| crystal | system | functional | remark | result |
|---|---|---|---|---|
| N2H4 adsorbed on hydroxylated monoclinic ZrO2(-111) with 4.5 × 10¹⁴ bridging OH per cm² | coverage 0.75 per nm², intact | rev-vdW-DF2//r2SCAN+rVV10 | not checked against measurements | adsorption energy (negative if bound) -1.26 eV |
| adsorbed SiHCl3 on β-Si3N4(0001) with surface densities of 6.0 nm⁻² NH2 and 6.0 nm⁻² NH | coverage 0.67 per nm², intact | ωB97M-V//r2SCAN+rVV10 | not checked against measurements | adsorption energy (negative if bound) -0.72 eV |
| CH3CH(CH3)CH(CH3)CH3 adsorbed on Ru(10-11) | - | RPBE//rev-vdW-DF2 | the same calculation in rev-vdW-DF2 missed its lab check | adsorption energy E_ads (negative = bound) 0.33 eV; E_form using CH4 gas and H2 gas as references 4.40 eV |
| PCl3 adsorbed on amorphous SiO2 with 4.1 OH per nm² | coverage 0.69 per nm², intact | rev-vdW-DF2//r2SCAN+rVV10 | the same calculation in r2SCAN+rVV10 missed its lab check; one small patch, and a learned potential made the glass; the surface is metastable, as it has a lower form | adsorption energy (negative if bound) -0.58 eV |
| SiF4 on Si/Mo(321) at an Si precoverage of 16.2 atoms/nm² | 1.11 nm² cell | r2SCAN+rVV10//rev-vdW-DF2 | the same calculation in rev-vdW-DF2 missed its lab check on clean surfaces | adsorption energy E_ads (negative = bound) -0.29 eV; adsorption energy difference from the bare surface (positive if weaker) 0.14 eV |
| SF6 adsorbed on a free sheet of graphene | coverage 0.77 per nm², intact | rev-vdW-DF2//r2SCAN+rVV10 | not checked against measurements | adsorption energy (negative if bound) -0.20 eV |
| N2H4 adsorbed on Si(111), with one H on each top Si atom | coverage 0.87 per nm², intact | RPBE-D3//r2SCAN+rVV10 | not checked against measurements | adsorption energy (negative if bound) -0.20 eV |
| adsorbed SiHCl3 on hydroxylated anatase-TiO2(001), 4.7 terminal OH/nm² | coverage 0.78 per nm², intact | HSE06-D3//r2SCAN+rVV10 | not checked against measurements; distant slab atoms move, so it may depend on the cell's size; the real surface's reconstruction is left out | adsorption energy (negative if bound) -0.92 eV |
| NH3 at the clean hexagonal La2O3(0001) surface | coverage 0.83 per nm², intact | rev-vdW-DF2//r2SCAN+rVV10 | - | adsorption energy (negative if bound) -0.62 eV |
| HNMe2 adsorbed on bare Si0.5Ge0.5(100), with buckled dimers (p(2×2)) | coverage 0.82 per nm², intact | rev-vdW-DF2//r2SCAN+rVV10 | the same calculation in r2SCAN+rVV10 missed its lab check; one random arrangement of the alloy | adsorption energy (negative if bound) -1.72 eV |
| NF3 precursor or reactant on an unpassivated α-Al2O3(0001) surface | coverage 0.73 per nm², intact | HSE06-D3//r2SCAN+rVV10 | not checked against measurements; at best metastable, as a reacted form is lower in r2SCAN+rVV10 | adsorption energy (negative if bound) -0.56 eV |
| NO adsorbed on the clean W(110) surface | coverage 0.88 per nm², intact | r2SCAN+rVV10 | this method missed its lab check; at best metastable, as a reacted form is lower in r2SCAN+rVV10 | adsorption energy (negative if bound) -3.92 eV |
| C2H2 on fluorinated m-HfO2(-111), surface F density 18.3 × 10¹⁴ cm⁻² | coverage 0.76 per nm², intact | RPBE-D3//r2SCAN+rVV10 | not checked against measurements; the surface is metastable, as it has a lower form | adsorption energy (negative if bound) -0.23 eV |
| adsorbed Si(CH3)3(OC(CH3)(CHC(CH3)(O))) species on the (0001) facet of Co | - | rev-vdW-DF2 | this method missed its lab check | adsorption energy E_ads (negative = bound) -1.94 eV; formation energy w.r.t. CH4(g) + H2O(g) + SiH4(g) + H2(g) 3.77 eV |
| CO adsorbed on the clean RuAl(110) surface | coverage 1.00 per nm², intact | r2SCAN+rVV10 | this method missed its lab check | adsorption energy (negative if bound) -2.41 eV |
| HF adsorbed on H-terminated Ge(100)-(2×1) with one H per dimer atom | coverage 0.78 per nm², intact | HSE06-D3//r2SCAN+rVV10 | not checked against measurements | adsorption energy (negative if bound) -0.20 eV |
| EtOH adsorbed on hydroxylated rutile SnO2(110), with 4.7 terminal OH and 4.7 bridging OH per nm² | coverage 0.78 per nm², intact | ωB97M-V//r2SCAN+rVV10 | not checked against measurements; depends on the slab's thickness | adsorption energy (negative if bound) -0.70 eV |
| CH3I adsorbed on Si-terminated IrSi(011) (axes b < a < c) | - | optB88-vdW//rev-vdW-DF2 | the same calculation in rev-vdW-DF2 missed its lab check | adsorption energy E_ads (negative = bound) -0.66 eV; E_form (ref. CH4(g), HI(g), H2(g)) -0.02 eV |
| Ti(OiPr)4 adsorbed on a free monolayer of MoS2 | coverage 0.72 per nm², intact | ωB97M-V//r2SCAN+rVV10 | not checked against measurements | adsorption energy (negative if bound) -1.21 eV |
| cyclo[CH(CH3)CH2CH2CH2CH2] adsorbed on Ir(211) | - | rev-vdW-DF2 | this method missed its lab check | adsorption energy E_ads (negative = bound) -0.87 eV; E_form using CH4 gas and H2 gas as references 3.13 eV |
| HCHO adsorbed on the clean TiN(100) surface | coverage 0.86 per nm², intact | RPBE | the same calculation in r2SCAN+rVV10 missed its lab check | adsorption energy (negative if bound) -0.69 eV |
| SiI3CH2CHCH2 adspecies on the Si termination of NiSi2(111) | - | rev-vdW-DF2 | this method missed its lab check | adsorption energy E_ads (negative = bound) -1.31 eV; formation energy w.r.t. CH4(g) + SiH4(g) + HI(g) + H2(g) -0.50 eV |